compound  symmetry  system  theory  volume [Å³ per atom]
TiNbB4  Pmmm  1 + 1 superlattice  optPBE-vdW  9.0
Ga2Te5  I4/m  -1.2% uniaxial strain along [001]  r2SCAN  32.6